Calculated properties

DFT-r2SCAN predicts that orthorhombic B11 Ta8 [Imm2, orthorhombic] has an E_form of -0.80 eV atom⁻¹.

DFT-r2SCAN gives monoclinic S1 Se2 Zr2 [C2/m, monoclinic] an E_form of -1.67 eV atom⁻¹.